Calculated properties

Task: estimate the HSE06 result for the divacancy in diamond-cubic Ge.
Answer: net spin moment (charge -3) 1 μB and net spin moment (charge -4) 0 μB

Task: estimate the HSE06 result for a F dopant on an O site paired with a Hf dopant on an Al site in rhombohedral perovskite LaAlO3.
Answer: net spin moment (charge +2) 0 μB and net spin moment (charge +1) 1 μB

Task: estimate the HSE06 result for a Cl dopant on an O site paired with a Hf dopant on an Al site in sapphire (Al2O3) (remark: Cl_O–Hf_Al(0) is lower with its parts further apart; another spin is within 0.1 eV).
Answer: net spin moment (charge 0) 2 μB

Task: estimate the HSE06 result for Al on Si's site next to Al on Si's site in α-quartz SiO2 (P3221).
Answer: net spin moment (charge 0) 0 μB

Q: What does HSE06 give for a F dopant on an O site paired with a F dopant on an O site in ZrSiO4 (I41/amd) (remark: another spin is within 0.1 eV)?
A: The net spin moment (charge -2) is 2 μB.

Q: What does HSE06 give for F in an interstitial position paired with H in an interstitial position in diamond cubic Si?
A: The net spin moment (charge 0) is 0 μB.

Task: estimate the HSE06 result for a W dopant on a Hf site paired with the O self-interstitial in monoclinic HfO2.
Answer: net spin moment (charge +4) 0 μB

Q: What does HSE06 give for a C dopant on a N site paired with a N monovacancy in h-BN?
A: The net spin moment (charge -2) is 0 μB.

Task: estimate the HSE06 result for Be on B's site next to C on As's site in cubic BAs (F-43m).
Answer: net spin moment (charge -1) 1 μB and net spin moment (charge -2) 0 μB

Task: estimate the HSE06 result for N on O's site next to Sr on Zr's site in monoclinic ZrO2 (P21/c) (remark: N_O–Sr_Zr(0) is lower with its parts further apart).
Answer: net spin moment (charge 0) 1 μB

Task: estimate the HSE06 result for a substitutional As atom paired with a substitutional As atom in cubic diamond (C) (remark: As_C–As_C(-2) is lower with its parts further apart).
Answer: net spin moment (charge -2) 0 μB